Simulation summary

| crystal | case | functional | remark | ¹¹⁵In isotropic hyperfine coupling constant [MHz] | principal ¹¹⁵In hyperfine coupling constant of least magnitude [MHz] | principal value of A(¹¹⁵In) with the second-largest magnitude [MHz] | ¹¹⁵In hyperfine coupling tensor principal component (largest in magnitude) [MHz] |
|---|---|---|---|---|---|---|---|
| amorphous InGaZnO4 quenched at 270 K/ps | In atom (neighbours O at 2.02, 2.07, 2.09, 2.25, 2.31 and 2.52 Å; nearest metal Ga at 3.00 Å; 4.8 Å from the defect) at an O vacancy holding one H (charge 0; as H on metal; the missing O was bonded to 1 In, 1 Ga and 2 Zn; nearest metals Ga at 1.9 Å, Zn at 2.4 Å, Zn at 2.5 Å, In at 2.9 Å and Ga at 3.4 Å) | LAK on r2SCAN geometries | not checked against measurements; a learned potential made the glass; the isotropic part lacks core polarization; this form is never the stable one in HSE06 | -28.6 | -27.3 | -29.1 | -29.5 |